Calculated properties

Within r2SCAN, BaSr3O8 (space group Cmmm) is found to have a mass density of 4.99 g/cc, an energy relative to competing phases of 18 meV per atom and a cohesive energy of 4.58 eV per atom. Within HSE06, AgSbSBr2 (space group Cmcm) is found to have a computed smallest direct band-gap energy Eg,dir of 1.17 eV. Within HSE06, VBaN2I (space group C2221) is found to have a computed bandgap of 1.55 eV. Zn2MgN2 (space group P-3m1) was studied in HSE06, where its computed bandgap equals 1.50 eV. MoTi2Ge6 (space group C222) was studied in r2SCAN, where its formation energy equals -0.30 eV per atom. Pd9Ca2B6 (space group P6/mmm) was studied in r2SCAN, where its formation energy equals -0.28 eV per atom. Within r2SCAN, Ga4Ni4VLi (space group R-3m) is found to have a mass density of 7.79 g/cc, a cohesive energy of 3.97 eV per atom and a Fermi-level density of states of 0.33 per eV per atom. Within r2SCAN+rVV10, Ti2HfN3Cl3 (space group P2/c) is found to have a bulk modulus B of 49 GPa. Within r2SCAN, RhSbSe (space group P213) is found to have a formation energy of -0.64 eV per atom. TiMo2N2 (space group R-3m) was studied in r2SCAN, where its mass density equals 8.00 g/cc, its cohesive energy equals 5.99 eV per atom and its Fermi-level density of states equals 0.47 per eV per atom. Within HSE06, CuLi4NCl2 (space group Immm) is found to have a computed smallest direct band-gap energy Eg,dir of 2.53 eV, a mass density of 2.34 g/cc and an energy relative to competing phases of 13 meV per atom. Bi2Cu3Rb3 (space group R-3m) was studied in r2SCAN+rVV10, where its shear modulus μ equals 8.9 GPa and its Young's modulus equals 23.4 GPa. MoNbSe4 (space group Pm) was studied in r2SCAN+rVV10, where its total magnetic moment per atom equals 0.00 μB/atom. PtMgO3 (space group R-3) was studied in r2SCAN+rVV10, where its volume equals 10.7 A^3/atom. Tc2V3F15 (space group R32) was studied in r2SCAN+U, where its mass density equals 3.44 g/cc, its energy relative to competing phases equals 20 meV per atom and its Fermi-level density of states equals 0.19 per eV per atom. HfSrCl6 (space group Fddd) was studied in PBE, where its computed bandgap equals 3.98 eV. Within the RPA on formation and cohesion (on PBEsol's orbitals), wurtzite ZnS (space group P63mc) is found to have a RPA cohesive energy of 2.87 eV per atom and a RPA formation energy of -0.99 eV per atom. When ZnS (phase not stated) is measured, the cohesive energy is 147 kcal/mol, or 3.19 eV per atom (four-coordinate structure) and the formation enthalpy is -206 kJ/mol, or -1.068 eV/atom (298 K). Within the RPA on formation and cohesion (on PBEsol's orbitals), Cu4MgY (space group F-43m) is found to have a RPA formation energy of -0.25 eV per atom and a RPA cohesive energy of 3.30 eV per atom. MnMg2O3 (space group P-3m1) was studied in r2SCAN+U, where its mass density equals 4.26 g/cc and its energy relative to competing phases equals 14 meV per atom. SmScSb (space group I4/mmm) was studied in r2SCAN, where its formation energy equals -1.01 eV per atom. Within r2SCAN, ZrSnO4 (space group P2/c) is found to have a formation energy of -2.77 eV per atom. Within r2SCAN, IrHf (space group Cmcm) (element: H) is found to have a mean binding energy of the H atoms taken up on filling of 0.18 eV. Within PBE, AlMnLiF6 (space group R3) is found to have a computed bandgap of 2.80 eV. Within HSE06, YK3F6 (space group Fm-3m) is found to have a total magnetic moment per atom of 0.00 μB/atom.